Calculated properties

[TM] ZnIn2SnN4 (I-4): V/N = 14.6 Å3/atom
[GGA-PBEsol] Hg2Zn3S2Te3 (R3m): V/N = 26.8 Å3/atom
[r2SCANh] Ag2InGaTe4 (I-4), 2 GPa: V/N = 30.9 Å3/atom
[PET-OMAD-S (machine-learned potential)] La2PtPb3 (Imm2): V/N = 29.7 Å3/atom
[PET-OMat-S+D3(BJ) (machine-learned potential)] CsScTe2 (R3m): V/N = 34.8 Å3/atom
[r2SCAN-L] GeSn2C3 (P3m1): V/N = 14.8 Å3/atom
[HISS] WMoPt2 (Pmmm): V/N = 14.9 Å3/atom
[HSE06] Sn2GeSi6C (Cm): V/N = 20.7 Å3/atom
[MACE-MPA-0 (machine-learned potential)] BaIrNiCu (R3m): V/N = 21.8 Å3/atom
[SOGGA] Zr4N3 (R-3m): V/N = 13.5 Å3/atom
[PET-MAD-S 1.6 (machine-learned potential)] Rb2SeCl4Br2 (I4/mmm): V/N = 30.3 Å3/atom
[r2SCAN+D3(BJ)-ATM] Be3CdZn3Te7 (R3m): V/N = 26.5 Å3/atom